First-principles data

[GGA-PBEsol] Sr2ZrTaO6 [Fm-3m]: density of states N(E) averaged over approximately EF ± 0.2 eV = 0.191 states/eV per atom, GH = 82.44 GPa, modulus of elasticity (Hill average) = 214.5 GPa, elastic constant C11 = 373.7 GPa, elastic constant C12 = 82.65 GPa, elastic constant C44 = 55.27 GPa
[GLLB-SC] rock-salt CaO: effective mass of electrons = 0.63 m_0 [measured: CaO (phase not stated): electron mass 0.5 m_e (700 K, Hall mobility)]